monoclinic Fr₄NaAg₃S₄ (C2/m) was studied in r²SCAN, where its shortest distance from Fr to its first shell of neighbours equals 3.576 Å and its longest distance from Fr to its first shell of neighbours equals 4.170 Å.